DFT results

tetragonal Ti3Co2Ga (P4/mmm) was studied in DFT (PBEsol), where its lowest optical phonon at the zone centre (negative if imaginary) equals 89.77 cm⁻¹.
Within PET-OMat-S (machine-learned potential), Sc2AgAl (P4/mmm) is found to have a lowest optical phonon at the zone centre (negative if imaginary) of 116.1 cm⁻¹.
Within r2SCAN meta-GGA, monoclinic FeNi2Te4 (C2/m) ((001)-plane biaxial strain: +2%) is found to have a lowest optical phonon at the zone centre (negative if imaginary) of 53.28 cm⁻¹.
Within r2SCAN meta-GGA, TiNbCr4 (F-43m) is found to have a lowest optical phonon at the zone centre (negative if imaginary) of 210.4 cm⁻¹.
Within r2SCAN meta-GGA, orthorhombic ordered Cd0.25Hg0.75Te0.25S0.25Se0.5 (Amm2) is found to have a lowest optical phonon at the zone centre (negative if imaginary) of 16.45 cm⁻¹.
Within r2SCAN meta-GGA, hexagonal ScAlCO (P6_3mc) ([1-100] axis strained uniaxially by +0.8%) is found to have a lowest optical phonon at the zone centre (negative if imaginary) of 127.9 cm⁻¹, a mean lattice thermal conductivity at 300 K of 26.29 W/(m K), a lattice thermal conductivity across the c axis at 300 K of 27.79 W/(m K), a lattice thermal conductivity along the c axis at 300 K of 23.27 W/(m K) and a mean lattice thermal conductivity at 300 K with a single isotope of each element of 26.30 W/(m K).
trigonal InCuS2 (P3m1) was studied in r2SCAN meta-GGA, where its lowest optical phonon at the zone centre (negative if imaginary) equals 74.75 cm⁻¹.
Within r2SCAN meta-GGA, monoclinic In2Al2N3Sb (Cm) is found to have a lowest optical phonon at the zone centre (negative if imaginary) of 77.48 cm⁻¹.
Within r2SCAN meta-GGA, tetragonal GaAs (P4_2/mnm) is found to have a lowest optical phonon at the zone centre (negative if imaginary) of 20.19 cm⁻¹, a mean lattice thermal conductivity at 300 K of 22.24 W/(m K), a lattice thermal conductivity across the c axis at 300 K of 19.23 W/(m K), a lattice thermal conductivity along the c axis at 300 K of 28.28 W/(m K) and a mean lattice thermal conductivity at 300 K with a single isotope of each element of 22.65 W/(m K). When GaAs (F-43m) is measured, the thermal conductivity is 46 W/(m K) (typical value), the thermal conductivity is 0.46 W/(cm K) (300 K) and the thermal conductivity is 0.46 W/(cm K) (high resistivity).
VIr3 (Pm-3m) was studied in DFT-LDA, where its lowest optical phonon at the zone centre (negative if imaginary) equals 131.4 cm⁻¹.
Within PET-OMat-S+D3(BJ) (machine-learned potential), orthorhombic AgHSe (Aem2) ((100)-plane biaxial strain: +3%) is found to have a lowest optical phonon at the zone centre (negative if imaginary) of 48.55 cm⁻¹.
Within SevenNet-0 (machine-learned potential), trigonal LaZrPd2Ge2 (P-3m1) is found to have a lowest optical phonon at the zone centre (negative if imaginary) of 41.10 cm⁻¹.
cubic ZnO (F-43m) ([001] axis strained uniaxially by -1.2%) was studied in Tersoff (force field), where its lowest optical phonon at the zone centre (negative if imaginary) equals 613.6 cm⁻¹.
Within PET-OMat-S (machine-learned potential), tetragonal Co2PtPdSi2 (P4mm) ([110] axis strained uniaxially by +0.75%) is found to have a lowest optical phonon at the zone centre (negative if imaginary) of 89.70 cm⁻¹.
monoclinic ordered Sr0.5Ca1.5GeO4 (Pm) was studied in MACE-MPA-0 (machine-learned potential), where its lowest optical phonon at the zone centre (negative if imaginary) equals -102.5 cm⁻¹.
Within HSE06 hybrid DFT, rhombohedral ordered Mg0.4Hg0.4Zn0.2S (R3m) ((11-20) biaxial strain, ε_∥ = -2.25%, ε_⊥ = 0) is found to have a lowest optical phonon at the zone centre (negative if imaginary) of 19.97 cm⁻¹.
Within DFT-LDA, L21 TiCu2Al is found to have a lowest optical phonon at the zone centre (negative if imaginary) of 146.3 cm⁻¹.
rhombohedral Ba2AgCu (R3m) ((11-20)-plane biaxial strain: -1%) was studied in HSE06 hybrid DFT, where its lowest optical phonon at the zone centre (negative if imaginary) equals 45.31 cm⁻¹.
trigonal ordered Mg0.125Zn0.875O (P3m1) ((0001)-plane biaxial strain: +3%) was studied in DFT (PBEsol), where its lowest optical phonon at the zone centre (negative if imaginary) equals 87.88 cm⁻¹.
Within PET-MAD-S 1.6 (machine-learned potential), Ga5P2Sb3 (Imm2) is found to have a lowest optical phonon at the zone centre (negative if imaginary) of 55.52 cm⁻¹, a mean lattice thermal conductivity at 300 K of 19.17 W/(m K) and a mean lattice thermal conductivity at 300 K with a single isotope of each element of 19.67 W/(m K).
trigonal MoPt2Au2 (P-3m1) ([1-100] axis strained uniaxially by +2%) was studied in EAM (force field), where its lowest optical phonon at the zone centre (negative if imaginary) equals 27.71 cm⁻¹.
Within HSE06 hybrid DFT, Na3CdF6 (R3) is found to have a lowest optical phonon at the zone centre (negative if imaginary) of -126.7 cm⁻¹.
Within r2SCAN meta-GGA, monoclinic ordered Rb0.5K0.5Se3 (C2/m) is found to have a lowest optical phonon at the zone centre (negative if imaginary) of -34.78 cm⁻¹.
Within PET-MAD-S 1.6 (machine-learned potential), orthorhombic RuGa2 (Fddd) (at 3 GPa) is found to have a lowest optical phonon at the zone centre (negative if imaginary) of 80.04 cm⁻¹.